{"formula": "BaSrCa2Bi2S", "sg": "Fmm2", "xc": "hybrid DFT (HSE06)", "energy of mixing from Sr2Ca2Bi2S and Ba2Ca2Bi2S in the I4/mmm structure [meV/atom]": 1.714}